Relaxed structures from a DFT study of the ligand transfer F* + SiCl3(CH3) → Cl* + SiFCl2(CH3), which hands Cl to a top Zr atom (originally bonded to 5 F and 3 O) on fluorinated monoclinic ZrO2(-111), with 18.0 F per nm²

They can include metastable forms and reference structures, such as a clean host or a free molecule. Learned potentials proposed many of the starting structures, and made any amorphous part.

A slab (CCl3F48H3O48SiZr36), relaxed in r2SCAN+rVV10 with the first 48 atoms held:
140
Lattice="11.9703 0 0 -4.9808 11.1149 0 0 0 27.5" pbc="T T F"
F 9.416 1.998 6.005
F 3.769 5.708 6.004
F -1.879 9.416 6
F 6.556 1.361 6.582
F 0.907 5.067 6.582
F 7.224 8.771 6.582
F 2.499 2.951 6.812
F 8.819 6.657 6.812
F 3.168 10.36 6.813
F -0.054 2.424 6.918
F 6.268 6.127 6.92
F 0.618 9.832 6.919
F 1.662 0.015 7.116
F 7.983 3.722 7.116
F 2.332 7.427 7.116
F 10.669 0.321 7.457
F 5.018 4.027 7.456
F -0.633 7.733 7.457
Zr 9.733 2.516 7.792
Zr 4.082 6.221 7.793
Zr -1.568 9.925 7.79
O 4.276 0.652 7.855
O -1.375 4.358 7.854
O 4.945 8.062 7.856
Zr 6.382 0.217 8.083
Zr 0.73 3.923 8.081
Zr 7.05 7.628 8.082
Zr 3.832 2.529 8.253
Zr -1.818 6.235 8.253
Zr 4.502 9.94 8.254
F 8.421 0.907 8.529
F 2.77 4.612 8.528
F -2.88 8.319 8.529
Zr 0.496 0.382 8.725
Zr 6.815 4.087 8.724
Zr 1.165 7.793 8.724
F 1.828 2.098 8.913
F 8.149 5.802 8.914
F 2.499 9.507 8.915
O 5.924 2.207 8.965
O 0.273 5.912 8.964
O 6.593 9.617 8.966
O -0.662 2.122 9.224
O 5.658 5.827 9.225
O 0.008 9.533 9.225
O 8.57 3.279 9.473
O 2.92 6.984 9.473
O -2.73 10.69 9.473
O 3.851 2.962 10.198
O -1.798 6.672 10.197
O 4.522 10.373 10.203
O 6.659 0.243 10.52
O 1.005 3.946 10.511
O 7.324 7.654 10.513
O 0.223 0.288 10.841
O 6.544 3.991 10.84
O 0.893 7.698 10.838
Zr 5.556 2.021 11.127
Zr -0.093 5.725 11.125
Zr 6.227 9.43 11.131
O 4.253 0.462 11.312
Zr -0.285 2.362 11.338
O -1.4 4.167 11.302
Zr 6.035 6.067 11.335
O 4.921 7.871 11.316
Zr 0.386 9.772 11.338
Zr 8.609 3.543 11.542
Zr 2.955 7.243 11.543
Zr -2.694 10.951 11.544
O 9.72 1.736 11.565
O 4.068 5.441 11.559
O -1.578 9.147 11.565
Zr 2.768 3.883 11.749
Zr -2.88 7.588 11.747
Zr 8.423 0.174 11.757
O 1.778 1.909 12.034
O 8.095 5.615 12.028
O 2.449 9.312 12.035
O 7.323 1.958 12.381
O 1.667 5.662 12.367
O -3.979 9.369 12.368
O 4.476 2.941 12.679
O -1.174 6.636 12.68
O 5.146 10.34 12.698
O -0.249 2.636 13.403
O 6.057 6.31 13.405
O 0.419 10.029 13.407
O 2.666 0.087 13.658
O 8.989 3.803 13.65
O 3.334 7.484 13.659
O 2.399 3.696 13.904
O -3.251 7.394 13.894
O 3.067 11.09 13.9
F 0.177 0.111 13.95
F 6.501 3.801 13.969
F 0.847 7.504 13.97
Zr 1.507 1.822 14.146
Zr 7.829 5.525 14.142
Zr 2.182 9.221 14.147
F 5.537 1.282 14.338
F 6.225 8.667 14.343
F -0.102 4.984 14.362
Zr 4.491 3.365 14.626
Zr -1.16 7.063 14.626
Zr 5.173 10.77 14.644
Zr 7.594 1.969 14.763
Zr 1.943 5.679 14.802
Zr -3.7 9.379 14.794
O 9.695 1.54 14.957
O 4.046 5.244 15.027
O -1.589 8.948 14.997
Zr -1.419 3.383 15.103
Zr 4.907 7.084 15.1
Zr -0.744 10.794 15.095
F 3.295 1.878 15.432
F -2.358 5.578 15.434
F 3.975 9.275 15.428
F 0.327 2.158 15.757
F 6.664 5.882 15.758
F 1.01 9.572 15.761
F 8.403 3.432 15.962
F 2.737 7.169 15.976
F 6.596 10.303 16.021
F -2.873 10.854 15.976
F 5.829 2.94 16.06
F 0.182 6.649 16.069
F 7.372 0.798 16.244
F 1.768 4.521 16.293
F 8.136 8.2 16.279
F 4.581 0.198 16.883
F -1.086 3.901 16.886
F 5.231 7.606 16.887
Cl 9.896 0.359 18.088
H 1.641 10.429 18.096
Cl 7.482 2.422 19.066
C 2.084 10.346 19.088
H 2.574 9.376 19.191
Si 8.28 0.576 19.36
H 1.288 10.42 19.831
Cl 9.043 0.498 21.247

A slab (CCl3F48H3O48SiZr36), relaxed in r2SCAN+rVV10 with the first 48 atoms held:
140
Lattice="11.9703 0 0 -4.9808 11.1149 0 0 0 27.5" pbc="T T F"
F 9.416 1.998 6.005
F 3.769 5.708 6.004
F -1.879 9.416 6
F 6.556 1.361 6.582
F 0.907 5.067 6.582
F 7.224 8.771 6.582
F 2.499 2.951 6.812
F 8.819 6.657 6.812
F 3.168 10.36 6.813
F -0.054 2.424 6.918
F 6.268 6.127 6.92
F 0.618 9.832 6.919
F 1.662 0.015 7.116
F 7.983 3.722 7.116
F 2.332 7.427 7.116
F 10.669 0.321 7.457
F 5.018 4.027 7.456
F -0.633 7.733 7.457
Zr 9.733 2.516 7.792
Zr 4.082 6.221 7.793
Zr -1.568 9.925 7.79
O 4.276 0.652 7.855
O -1.375 4.358 7.854
O 4.945 8.062 7.856
Zr 6.382 0.217 8.083
Zr 0.73 3.923 8.081
Zr 7.05 7.628 8.082
Zr 3.832 2.529 8.253
Zr -1.818 6.235 8.253
Zr 4.502 9.94 8.254
F 8.421 0.907 8.529
F 2.77 4.612 8.528
F -2.88 8.319 8.529
Zr 0.496 0.382 8.725
Zr 6.815 4.087 8.724
Zr 1.165 7.793 8.724
F 1.828 2.098 8.913
F 8.149 5.802 8.914
F 2.499 9.507 8.915
O 5.924 2.207 8.965
O 0.273 5.912 8.964
O 6.593 9.617 8.966
O -0.662 2.122 9.224
O 5.658 5.827 9.225
O 0.008 9.533 9.225
O 8.57 3.279 9.473
O 2.92 6.984 9.473
O -2.73 10.69 9.473
O 3.851 2.963 10.198
O -1.798 6.672 10.197
O 4.522 10.372 10.203
O 6.659 0.244 10.52
O 1.004 3.946 10.511
O 7.324 7.653 10.513
O 0.223 0.289 10.841
O 6.544 3.99 10.84
O 0.892 7.699 10.839
Zr 5.555 2.021 11.128
Zr -0.093 5.725 11.125
Zr 6.228 9.429 11.13
O 4.252 0.463 11.31
Zr -0.284 2.362 11.337
O -1.401 4.167 11.305
Zr 6.034 6.067 11.335
O 4.921 7.871 11.316
Zr 0.387 9.772 11.339
Zr 8.609 3.542 11.541
Zr 2.955 7.245 11.544
Zr -2.694 10.951 11.545
O 9.72 1.736 11.565
O 4.068 5.441 11.558
O -1.578 9.147 11.566
Zr 2.769 3.884 11.749
Zr -2.879 7.589 11.747
Zr 8.424 0.172 11.756
O 1.779 1.908 12.033
O 8.096 5.614 12.028
O 2.449 9.312 12.037
O 7.323 1.957 12.381
O 1.667 5.662 12.368
O -3.978 9.369 12.367
O 4.478 2.942 12.68
O -1.176 6.635 12.681
O 5.148 10.34 12.697
O -0.249 2.637 13.402
O 6.056 6.309 13.404
O 0.42 10.037 13.405
O 2.666 0.088 13.66
O 8.981 3.796 13.656
O 3.33 7.484 13.659
O 2.4 3.696 13.902
O -3.252 7.395 13.895
O 3.069 11.089 13.9
F 0.18 0.11 13.952
F 6.5 3.799 13.98
F 0.843 7.507 13.967
Zr 1.508 1.823 14.144
Zr 7.826 5.527 14.14
Zr 2.179 9.222 14.152
F 5.538 1.288 14.344
F 6.229 8.665 14.342
F -0.103 4.984 14.36
Zr 4.489 3.365 14.63
Zr -1.161 7.064 14.627
Zr 5.176 10.768 14.642
Zr 7.602 1.97 14.75
Zr 1.943 5.681 14.798
Zr -3.698 9.38 14.798
O 9.7 1.54 14.947
O 4.046 5.245 15.026
O -1.59 8.948 14.994
Zr -1.418 3.383 15.101
Zr 4.906 7.086 15.103
Zr -0.741 10.795 15.102
F 3.289 1.88 15.434
F -2.36 5.573 15.432
F 3.981 9.272 15.421
F 0.326 2.156 15.756
F 6.665 5.881 15.758
F 0.993 9.57 15.753
F 8.407 3.417 15.974
F 2.738 7.168 15.974
F 6.591 10.304 16.025
F -2.867 10.85 15.984
F 5.815 2.948 16.077
F 0.183 6.647 16.067
F 7.373 0.807 16.24
F 1.769 4.52 16.289
F 8.139 8.2 16.282
F 4.595 0.222 16.882
F -1.081 3.901 16.884
F 5.24 7.606 16.885
Cl 9.872 0.609 18.113
H 6.481 1.355 18.407
Cl 2.645 9.329 18.526
Si 3.314 11.094 19.29
C 6.971 1.245 19.374
H 7.393 2.203 19.68
H 6.229 0.937 20.112
Cl 4.092 10.743 21.139

A slab (CCl3F48H3O48SiZr36), relaxed in r2SCAN+rVV10 with the first 48 atoms held:
140
Lattice="11.9703 0 0 -4.9808 11.1149 0 0 0 27.5" pbc="T T F"
F 9.416 1.998 6.005
F 3.769 5.708 6.004
F -1.879 9.416 6
F 6.556 1.361 6.582
F 0.907 5.067 6.582
F 7.224 8.771 6.582
F 2.499 2.951 6.812
F 8.819 6.657 6.812
F 3.168 10.36 6.813
F -0.054 2.424 6.918
F 6.268 6.127 6.92
F 0.618 9.832 6.919
F 1.662 0.015 7.116
F 7.983 3.722 7.116
F 2.332 7.427 7.116
F 10.669 0.321 7.457
F 5.018 4.027 7.456
F -0.633 7.733 7.457
Zr 9.733 2.516 7.792
Zr 4.082 6.221 7.793
Zr -1.568 9.925 7.79
O 4.276 0.652 7.855
O -1.375 4.358 7.854
O 4.945 8.062 7.856
Zr 6.382 0.217 8.083
Zr 0.73 3.923 8.081
Zr 7.05 7.628 8.082
Zr 3.832 2.529 8.253
Zr -1.818 6.235 8.253
Zr 4.502 9.94 8.254
F 8.421 0.907 8.529
F 2.77 4.612 8.528
F -2.88 8.319 8.529
Zr 0.496 0.382 8.725
Zr 6.815 4.087 8.724
Zr 1.165 7.793 8.724
F 1.828 2.098 8.913
F 8.149 5.802 8.914
F 2.499 9.507 8.915
O 5.924 2.207 8.965
O 0.273 5.912 8.964
O 6.593 9.617 8.966
O -0.662 2.122 9.224
O 5.658 5.827 9.225
O 0.008 9.533 9.225
O 8.57 3.279 9.473
O 2.92 6.984 9.473
O -2.73 10.69 9.473
O 3.851 2.962 10.2
O -1.798 6.671 10.198
O 4.521 10.375 10.2
O 6.657 0.241 10.516
O 1.006 3.945 10.514
O 7.324 7.653 10.511
O 0.224 0.29 10.84
O 6.544 3.992 10.84
O 0.893 7.698 10.839
Zr 5.559 2.02 11.127
Zr -0.094 5.725 11.126
Zr 6.227 9.429 11.125
O 4.254 0.462 11.315
Zr -0.284 2.362 11.336
O -1.399 4.166 11.306
Zr 6.034 6.067 11.335
O 4.921 7.871 11.313
Zr 0.386 9.771 11.339
Zr 8.607 3.54 11.544
Zr 2.955 7.244 11.544
Zr -2.694 10.951 11.544
O 9.722 1.736 11.566
O 4.068 5.44 11.561
O -1.58 9.148 11.564
Zr -2.881 7.59 11.747
Zr 8.419 0.177 11.755
Zr 2.769 3.882 11.752
O 1.779 1.907 12.038
O 8.096 5.616 12.028
O 2.448 9.314 12.037
O 7.323 1.957 12.373
O 1.669 5.661 12.369
O -3.981 9.371 12.366
O 4.481 2.938 12.685
O -1.177 6.64 12.682
O 5.145 10.34 12.685
O -0.25 2.627 13.406
O 6.057 6.311 13.404
O 0.413 10.021 13.408
O 2.668 0.084 13.659
O 8.997 3.808 13.654
O 3.334 7.486 13.66
O 2.401 3.691 13.907
O -3.253 7.402 13.896
O 3.063 11.09 13.906
F 0.178 0.102 13.965
F 6.512 3.795 13.981
F 0.847 7.502 13.972
Zr 1.513 1.815 14.15
Zr 7.83 5.528 14.139
Zr 2.177 9.22 14.151
F -0.1 4.985 14.347
F 6.222 8.672 14.345
F 5.551 1.272 14.355
Zr 4.5 3.362 14.629
Zr -1.161 7.065 14.628
Zr 5.165 10.765 14.626
Zr 7.596 1.958 14.809
Zr 1.942 5.674 14.801
Zr -3.709 9.38 14.802
O 9.701 1.533 14.964
O 4.05 5.24 15.024
O -1.602 8.946 15.02
Zr -1.414 3.378 15.087
Zr 4.905 7.082 15.102
Zr -0.745 10.788 15.102
F 3.301 1.877 15.432
F -2.367 5.589 15.431
F 3.972 9.276 15.432
F 0.337 2.168 15.761
F 6.666 5.878 15.756
F 1.009 9.581 15.762
F 8.434 3.424 15.984
F 2.739 7.161 15.973
F 6.529 10.32 16.049
F -2.905 10.87 15.973
F 5.846 2.931 16.068
F 0.185 6.637 16.066
F 7.42 0.795 16.291
F 1.781 4.52 16.301
F 8.102 8.213 16.29
F -1.013 3.992 16.834
F 4.561 0.196 16.886
F 5.23 7.593 16.889
Cl 10.093 1.092 18.271
H 0.357 3.59 18.709
Cl 9.007 4.01 19.416
Si 10.374 2.532 19.715
C 0.133 3.145 19.678
H 0.817 2.315 19.862
H 0.275 3.894 20.459
Cl 9.966 1.649 21.507

A slab (CCl3F48H3O48SiZr36), relaxed in r2SCAN+rVV10 with the first 48 atoms held:
140
Lattice="11.9703 0 0 -4.9808 11.1149 0 0 0 27.5" pbc="T T F"
F 9.416 1.998 6.005
F 3.769 5.708 6.004
F -1.879 9.416 6
F 6.556 1.361 6.582
F 0.907 5.067 6.582
F 7.224 8.771 6.582
F 2.499 2.951 6.812
F 8.819 6.657 6.812
F 3.168 10.36 6.813
F -0.054 2.424 6.918
F 6.268 6.127 6.92
F 0.618 9.832 6.919
F 1.662 0.015 7.116
F 7.983 3.722 7.116
F 2.332 7.427 7.116
F 10.669 0.321 7.457
F 5.018 4.027 7.456
F -0.633 7.733 7.457
Zr 9.733 2.516 7.792
Zr 4.082 6.221 7.793
Zr -1.568 9.925 7.79
O 4.276 0.652 7.855
O -1.375 4.358 7.854
O 4.945 8.062 7.856
Zr 6.382 0.217 8.083
Zr 0.73 3.923 8.081
Zr 7.05 7.628 8.082
Zr 3.832 2.529 8.253
Zr -1.818 6.235 8.253
Zr 4.502 9.94 8.254
F 8.421 0.907 8.529
F 2.77 4.612 8.528
F -2.88 8.319 8.529
Zr 0.496 0.382 8.725
Zr 6.815 4.087 8.724
Zr 1.165 7.793 8.724
F 1.828 2.098 8.913
F 8.149 5.802 8.914
F 2.499 9.507 8.915
O 5.924 2.207 8.965
O 0.273 5.912 8.964
O 6.593 9.617 8.966
O -0.662 2.122 9.224
O 5.658 5.827 9.225
O 0.008 9.533 9.225
O 8.57 3.279 9.473
O 2.92 6.984 9.473
O -2.73 10.69 9.473
O 3.853 2.962 10.195
O -1.798 6.676 10.195
O 4.522 10.373 10.212
O 6.665 0.245 10.53
O 1.004 3.945 10.504
O 7.322 7.658 10.519
O 0.222 0.288 10.843
O 6.545 3.989 10.84
O 0.894 7.702 10.838
Zr 5.555 2.02 11.129
Zr -0.092 5.724 11.12
Zr 6.221 9.435 11.148
O 4.249 0.463 11.305
Zr -0.287 2.365 11.334
O -1.403 4.167 11.284
Zr 6.037 6.069 11.335
O 4.921 7.873 11.325
Zr 0.391 9.776 11.34
Zr 8.612 3.545 11.534
Zr 2.954 7.242 11.541
Zr -2.693 10.949 11.544
O 9.721 1.736 11.567
O 4.07 5.441 11.554
O -1.574 9.147 11.57
Zr 2.772 3.886 11.74
Zr -2.877 7.586 11.747
Zr 8.435 0.169 11.777
O 1.776 1.911 12.026
O 8.095 5.612 12.027
O 2.459 9.312 12.04
O 7.327 1.955 12.391
O 1.662 5.661 12.358
O -3.973 9.37 12.374
O 4.474 2.939 12.672
O -1.173 6.622 12.677
O 5.143 10.341 12.734
O -0.252 2.667 13.398
O 6.064 6.311 13.403
O 0.437 10.063 13.399
O 9.006 3.806 13.64
O 2.654 0.089 13.663
O 3.307 7.444 13.653
F 0.17 0.136 13.942
O 2.4 3.709 13.892
O -3.244 7.385 13.892
O 3.07 11.092 13.941
F 6.495 3.802 13.97
F 0.836 7.519 13.951
Zr 1.512 1.836 14.125
Zr 7.83 5.521 14.146
Zr 2.181 9.219 14.14
F 6.26 8.665 14.349
F 5.528 1.314 14.355
F -0.091 4.989 14.387
Zr 4.475 3.378 14.63
Zr -1.157 7.067 14.621
Zr 7.598 1.984 14.717
Zr 5.197 10.786 14.703
Zr 1.961 5.705 14.777
Zr -3.669 9.385 14.78
O 9.699 1.576 14.919
O -1.556 8.956 14.95
O 4.053 5.263 15.018
Zr -1.419 3.399 15.096
Zr 4.919 7.095 15.092
Zr -0.731 10.81 15.111
F 4.011 9.207 15.342
F 3.274 1.884 15.428
F -2.34 5.561 15.426
F 0.327 2.157 15.733
F 6.673 5.905 15.76
F 1.018 9.595 15.753
F 8.338 3.481 15.914
F 2.74 7.182 15.976
F 6.699 10.29 16.01
F -2.809 10.824 15.999
F 5.745 3.018 16.103
F 0.189 6.68 16.065
F 7.306 0.919 16.263
F 1.803 4.545 16.278
F 8.219 8.192 16.269
F 4.603 0.221 16.893
F 5.255 7.637 16.878
F 4.573 11.061 17.016
Cl -1.14 3.823 17.424
Cl 2.729 9.358 18.513
Si 4.128 10.813 18.568
H 7.586 1.575 18.71
H 9.248 2.062 19.104
C 8.496 1.282 19.235
Cl 5.809 10.138 19.463
H 8.276 1.179 20.298
